## amorphous silicon oxyfluoride (SiOF) whose F atomic fraction is 7% (represented by Si₃₆F₈O₆₈), reaction Si-F + H2 → Si-H + HF of one molecule with one Si-F bond, at one 1.59 Å bond picked for a low transition state, with the attacked Si bonded to F at 1.59, O at 1.60, O at 1.60 and O at 1.62 Å, and the leaving F to 1 Si, before the molecule comes
r2SCAN+rVV10 results
remark: the glass is a bond-switching model
q_Bader(attacked Si): 3.28 e
Bader charge on the leaving F atom: -0.85 e